{"formula": "Na4ZnCdS4 (sodium zinc cadmium sulfide)", "sg": "I222, orthorhombic", "xc": "PBEsol", "bulk modulus [GPa]": 30}
{"formula": "Si3C5", "sg": "P-43m", "xc": "PET-OMat-S (machine-learned potential)", "bulk modulus [GPa]": 228}
{"formula": "Y3BiCl12", "sg": "Im-3m", "xc": "LDA", "bulk modulus [GPa]": 43}
{"formula": "VCrTe3", "sg": "R-3", "xc": "PET-OMat-S (machine-learned potential)", "bulk modulus [GPa]": 48}
{"formula": "YTaO4 (yttrium tantalum oxide)", "sg": "P21, monoclinic", "xc": "MACE-MPA-0 (machine-learned potential)", "bulk modulus [GPa]": 157}
{"formula": "Zn2SnGeO6", "sg": "R3, rhombohedral", "xc": "LDA", "bulk modulus [GPa]": 186}
{"formula": "ZrTaNbGa9", "sg": "Cm", "xc": "PET-OMat-S (machine-learned potential)", "bulk modulus [GPa]": 114}
{"formula": "Ga2TeSSe", "sg": "Cc", "xc": "MACE-MPA-0 (machine-learned potential)", "bulk modulus [GPa]": 30}